DFT results

La₂FePt₃Si₄ [P4̄m2]; r2SCAN; θCW -317 K